Calculations on the barium magnesium aluminum arsenide Ba₂MgAl₂As₄ (C2/m) with r²SCAN yield an electron band mass of 0.33 m_e.

With HSE06, we obtain for SnPb5S2Te4 (Cm) (remark: doubtful) an electron band mass of 0.20 m_e.

With GGA-PBEsol, we obtain for the magnesium lead sulfide Mg₂PbS₃ (P3̄m1) an electron band mass of 0.37 m_e.

Calculations on ordered In₀.₅Al₀.₅Se (C2/c) with r²SCAN yield an electron band mass of 0.26 m_e.

Calculations on the barium strontium beryllium arsenide BaSrBeAs₂ (Cmc2₁) with HSE12s+SOC (remark: doubtful: the gap is so narrow that the bands may be inverted) yield an electron band mass of 0.58 m_e.

Calculations on LiSiNO (Pmmn) with LDA yield an electron band mass of 0.54 m_e.

Calculations on RbMgBiBr6 (P312) with LDA (remark: doubtful: it relaxed to a cell whose proportions differ from the given one's by over 8%) yield an electron band mass of 0.77 m_e.

With r²SCAN+D3(BJ)-ATM, we obtain for ordered Mg₀.₅Zn₀.₅Al₂O₄ (R3m) an electron band mass of 0.38 m_e.

Calculations on ordered Al₂Sb₀.₅As₀.₅Bi (I4̄) with r²SCAN yield an electron band mass of 0.07 m_e.

Calculations on the yttrium palladium oxide Y₂Pd₂O₅ (P4₂/m) with r²SCAN+D3(BJ)-ATM yield an electron band mass of 1.47 m_e.

With HSE06, we obtain for Cd3Hg3S4Se2 (P3m1) an electron band mass of 0.08 m_e.

With SCAN+rVV10, we obtain for the lead zinc iodide Pb₂ZnI₆ (P3̄1m) an electron band mass of 0.68 m_e.

Calculations on La5YO9 (P3m1) with TASK yield an electron band mass of 2.04 m_e.

With TPSS, we obtain for CsRbCa2Bi2 (P4mm) an electron band mass of 0.17 m_e.

Calculations on the potassium rubidium indium fluoride KRb₂InF₄ (Pm) with TASK yield an electron band mass of 1.39 m_e.

Calculations on Sn3SbO4F3 (R3) with GGA-PBEsol yield an electron band mass of 1.59 m_e.

With r²SCAN, we obtain for Cs4SnPbSb4 (I222) (remark: doubtful) an electron band mass of 2.23 m_e.

Calculations on CuAg₂C₃N₃SeS₂ (Cm) with r²SCAN yield an electron band mass of 0.54 m_e.

With r²SCAN+rVV10, we obtain for Na3TaS2Se2 (Fmm2) an electron band mass of 1.60 m_e.

Calculations on ordered Sn₀.₇₅Ge₀.₂₅Se₂ (C2) with PBEsol+D3(BJ) yield an electron band mass of 0.17 m_e.

With SG4, we obtain for the gold iridium oxide AuIrO₂ (P6₃/mmc) an electron band mass of 0.61 m_e.

Calculations on Zn₂Cd₂OTe₃ (C2) with r²SCAN yield an electron band mass of 0.07 m_e.

Calculations on ordered Sc₀.₂₅Ga₀.₅Al₀.₂₅N (Cmmm) with GGA-PBEsol yield an electron band mass of 0.21 m_e.

With HSE06, we obtain for the cesium yttrium cadmium chloride CsYCdCl₆ (P312) an electron band mass of 0.71 m_e.

With GGA-PBEsol, we obtain for the rubidium gold copper selenide Rb₂AuCuSe₂ (C2/m) an electron band mass of 0.32 m_e.

Calculations on CaAsS₃ (R3̄) with r²SCAN+D3(BJ) yield an electron band mass of 0.78 m_e.

With r²SCAN, we obtain for ordered KGa₀.₅In₀.₅O₂ (P2/m) an electron band mass of 0.33 m_e.

Calculations on the potassium lutetium tantalum oxide KLu₂TaO₆ (C2/m) with r²SCAN yield an electron band mass of 1.38 m_e.

Calculations on Na2SiTeO6 (R3) with GGA-PBEsol yield an electron band mass of 0.51 m_e.

With GGA-PBEsol, we obtain for Rb₂ZrCl₄Br₂ (I4/mmm) (remark: doubtful) an electron band mass of 1.52 m_e.

With LDA, we obtain for the beryllium cadmium selenide BeCd₂Se₃ (P3m1) an electron band mass of 0.09 m_e.

Calculations on Li2SrSnTe4 (I-42m) with GGA-PBEsol yield an electron band mass of 0.28 m_e.